First-principles data

W/Ru(0001) (single adatom, B step, triangular microfacet)
functional: r2SCAN+rVV10
remark: this method missed its lab check on barriers; the adatom is metastable, as it's lower once it enters or rearranges the surface; the slab's magnetism may be an artefact
Ehrlich–Schwoebel barrier for exchange (step-descent saddle energy minus terrace saddle energy): 0.073 eV